First-principles data

Within PET-OMat-S (machine-learned potential), BaAg2GeS3Se [P21, #4] (remark: without LO-TO splitting) is found to have a top zone-centre optical mode of 364 cm-1.

Mn4CoGe [Cmmm, #65] was studied in MACE-MPA-0 (machine-learned potential) (remark: without LO-TO splitting), where its top zone-centre optical mode equals 225 cm-1.

Ni2Ag3Cu2 [C2/m, #12] was studied in EAM (force field) (remark: without LO-TO splitting), where its top zone-centre optical mode equals 210 cm-1.

U2IrC2 [I4/mmm, #139] was studied in PBEsol (remark: without LO-TO splitting), where its top zone-centre optical mode equals 651 cm-1.